[r2SCAN+rVV10] actinium oxyfluoride in #166: total magnetic moment per atom = 0.00 Bohr magnetons per atom